First-principles data

Q: What does PBEsol on HSE06 geometries give for a Ni dopant on a Hf site (Ni<sub>Hf</sub>) in monoclinic HfO<sub>2</sub> in P2<sub>1</sub>/c, no. 14 (charge +2, spin 1, about C1 symmetry, nucleus: O with 1 Ni at 1.94 Å and 2 Hf at 2.33 to 2.48 Å, with the most spin) (remark: a lower, rearranged state exists)?
A: The isotropic hyperfine interaction with the oxygen-17 nucleus is -14.2 MHz, the electron–nuclear dipolar coupling constant T for ¹⁷O (A∥ = A<sub>iso</sub> + 2T) is -34.8 MHz, the oxygen-17 quadrupole coupling constant (QCC) is -3.65 MHz and the N↑ − N↓ in the atom's Voronoi cell is 0.661 electrons.

Q: What does DD-PBE0 on HSE06 geometries give for F on O's site next to interstitial F in α-quartz SiO2 in P3221 (charge -1, spin 1/2, about C1 symmetry, nucleus: O with 2 Si at 1.60 to 1.63 Å, 1.63 Å from the atom with the most spin) (remark: this charge is never the stable one)?
A: The isotropic hyperfine interaction with the oxygen-17 nucleus is -43.7 MHz, the electron–nuclear dipolar coupling constant T for ¹⁷O (A∥ = A<sub>iso</sub> + 2T) is -4.39 MHz, the oxygen-17 quadrupole coupling constant (QCC) is -5.45 MHz and the N↑ − N↓ in the atom's Voronoi cell is 0.027 electrons.